1. monoclinic HfO2, Si–Cu complex (Si(Hf)–Cu(i)), charge +2, spin 1/2, about C1 symmetry, nucleus: Hf with 7 O at 2.04 to 2.26 Å, 3.97 Å from the atom with the most spin: PBEsol on HSE06 geometries (remark: hardly checked against measurements for such a metal; the isotropic part lacks core polarization) isotropic ¹⁷⁷Hf hyperfine coupling a 2.30 MHz, axial ¹⁷⁷Hf hyperfine coupling b (A∥ = a + 2b) 0.98 MHz
2. wurtzite GaN, Mn–vacancy complex (Mn(Ga)–v(N)), charge +2, spin 3/2, about Cs symmetry, nucleus: Ga with 4 N at 1.94 to 1.98 Å, 3.27 Å from the atom with the most spin: DD-PBE0 on HSE06 geometries (remark: may be spin-contaminated; the isotropic part lacks core polarization) isotropic ⁶⁹Ga hyperfine coupling a 23.0 MHz, axial ⁶⁹Ga hyperfine coupling b (A∥ = a + 2b) 1.40 MHz